Calculated properties

We ran r2SCAN meta-GGA on the (011) surface of zinc cobalt palladium oxide ZnCoPdO4 [Imma] (half a plane of Pd termination above Zn) and found that its outer atoms move out from slab middle (Pd) is 0.28 Å.

When the (100) surface of BaAl4S7 [Pmn21] (ending in half a plane of BaS over AlS2) is calculated with r2SCAN meta-GGA, the outer atoms move out from slab middle (S) is 0.08 Å and the outer atoms move out from slab middle (Ba) is -0.41 Å.

When Eu3As2S8(0001) surface [R-3c] (As termination above 3 S) is calculated with r2SCAN+rVV10, the outer atoms move out from slab middle (As) is 0.04 Å.

When the (011) surface of lanthanum zirconium sulfide La2ZrS5 [Pnma] (La termination above S) is calculated with r2SCAN meta-GGA, the outer atoms move out from slab middle (La) is -0.27 Å.

We ran r2SCAN meta-GGA on the (010) surface of zirconium tantalum carbide Zr2TaC2 [C2/c] (half a plane of Zr termination above half a plane of Zr and ZrC2) and found that its outer atoms move out from slab middle (Zr) is -0.21 Å.

When the (001) surface of LaPtSi2 [Cmcm] (ending in LaPtSi2 over LaPtSi2) is calculated with r2SCAN meta-GGA, the outer atoms move out from slab middle (La) is -0.01 Å and the outer atoms move out from slab middle (Pt) is -0.06 Å.

When LiSrP3O9(001) surface [P-1] (O termination above P, O, O and 2 O) is calculated with r2SCAN meta-GGA, the outer atoms move out from slab middle (O) is -0.14 Å.

When K2NaCo(CN)6(001) surface [P2_1/c] (N termination above K and C) is calculated with r2SCAN meta-GGA, the outer atoms move out from slab middle (N) is 0.04 Å.

When Y2Ti2Ge2N(001) surface [I4/mmm] (Y termination above Ge) is calculated with r2SCAN meta-GGA, the outer atoms move out from slab middle (Y) is -0.10 Å.

We ran r2SCAN meta-GGA on PtP2O6(101) surface [Pmna] (half a plane of O termination above O and P) and found that its outer atoms move out from slab middle (O) is 0.00 Å.

We ran r2SCAN+rVV10 on the (110) surface of Y5Bi4Se [I4/m] (ending in YBi over Bi) and found that its outer atoms move out from slab middle (Y) is -0.29 Å and its outer atoms move out from slab middle (Bi) is 0.20 Å.

We ran r2SCAN+rVV10 on GeTaS3(100) surface [Pnma] (Ge termination above S) and found that its outer atoms move out from slab middle (Ge) is 0.04 Å.